Calculated properties

LiAu3 (Fmmm, no. 69) / DFT (PBE) / near-Fermi-level density of states (DOS, window half-width ≈ 0.4 eV): 0.253 states/eV per atom
(11-20) GaAlN2 surface (R3m, no. 160), 9.4 Å thick / DFT (PBEsol) / EA: 3.7 eV
(10-10) Cd6Te5Se surface (P31m, no. 157), 20.8 Å thick / DFT (PBE) / average nearest-neighbour interatomic distance: 2.782 Å / extent of the slab's atomic coordinates along the surface normal: 18.97 Å / smallest interatomic separation: 2.673 Å
Ca2SeTe (R-3m, no. 166), arsenic incorporated on the selenium sublattice (As_Se), sublattice concentration 1/7 / DFT (PBE) / a: 4.373 Å / cell length c: 21.42 Å / average of the 6 shortest interatomic distances from the doping site: 3.010 Å / relative change in volume per atom: 0.095 %
(11-20) AgIn surface (P3m1, no. 156), 4.7 Å thick / DFT (PBEsol) / average nearest-neighbour interatomic distance: 2.769 Å / extent of the slab's atomic coordinates along the surface normal: 3.373 Å / smallest interatomic separation: 2.686 Å
RhCo3Si4 (R3, no. 146), arsenic incorporated on the silicon sublattice (As_Si) (next to 6 Co, 1 Rh and 6 Si), sublattice concentration 1/16 / DFT (PBE) / ΔE_sub: 1.4 eV
Fe4Ni (I4/m, no. 87) / MACE-MPA-0 (machine-learned potential) / polycrystalline shear modulus in the Voigt-Reuss-Hill approximation: 75.91 GPa / Young's modulus (Voigt–Reuss–Hill average): 200.1 GPa / elastic stiffness constant C11: 284.6 GPa / elastic stiffness constant C12: 104.1 GPa / elastic stiffness constant C13: 160.7 GPa / elastic stiffness constant C33: 231.4 GPa
MnNiTiO4 (Imma) / rigid-ion Morse (force field) (remark: not the ground state) / transverse wave speed cT in a polycrystalline solid: 3.869 km s⁻¹ / θD from elastic constants: 575.6 K
CdZnGe2O6 (R3, no. 146) / AM05 / electron band mass: 0.22 m₀
PtGa2 (I4/mmm, no. 139), zinc incorporated on the gallium sublattice (Zn_Ga), 6.25% Zn doping, -0.8% biaxial strain in the (001) plane / DFT (PBE) / near-Fermi-level density of states (DOS, window half-width ≈ 0.4 eV): 0.391 states/eV per atom
SnC7 (P-43m, no. 215) / r2SCAN meta-GGA / a: 4.016 Å
alpha-potassium hydrogen fluoride, sulfur incorporated on the fluorine sublattice (S_F), sublattice concentration 1/16 / DFT (PBEsol) / M_tot per cell: 1 Bohr magnetons / maximum spin magnetic moment on a single atom: 0.207 Bohr magnetons
B20 RhSn / DFT-LDA (remark: doubtful) / near-Fermi-level density of states (DOS, window half-width ≈ 0.2 eV): 0.233 states/eV per atom
zincblende SiGe (F-43m, no. 216) / DFT (PBEsol) / calculated VBM–CBM gap: 0.5 eV; vs lab value: Si0.5Ge0.5 (alloy, amorphous): optical gap 1.45 eV (film, hydrogenated a-Si,Ge:H, about 50 at.% Ge, glow discharge, Tauc plot)
In3Ga2Sb2As3 (Cm, no. 8), neutral indium-on-gallium antisite defect (In_Ga) (next to 1 As and 3 Sb), calculated in a cell of 30 atoms / r²SCAN+rVV10 / calculated energy separation between the highest filled and lowest empty states: 0.000 eV
WReS4 (Cm, no. 8), free-standing 2D crystal, 1L nanosheet / DFT-LDA (remark: doubtful: it includes the strain energy of another functional's geometry) / ΔEf: -0.7 eV atom⁻¹